We ran DFT (LDA) on wz-AlN:La (16.7 at.% of cations) with La in unbroken [0001] columns (stress-free, Al40La8N48 cell, lowest unconstrained path found for polarization reversal in 48 formula units) (remark: not checked against measurements) and found that its polarisation switching barrier is 86.2 meV per formula unit.